First-principles data

gas-phase dissociative electron attachment e⁻ + RhCp(PF3) → Rh(PF3)⁻ + Cp by r²SCAN-D4//ωB97X-D3(BJ) (remark: not checked against measurements; a ground state's spin is unsure) -> Eth (thermochemical, 0 K) 1.47 eV
BHBr⁻ + H dissociation channel of electron attachment to an isolated BH₂Br molecule by PBE0-D3(BJ)//ωB97X-D3(BJ) (remark: not checked against measurements) -> Eth (thermochemical, 0 K) 3.53 eV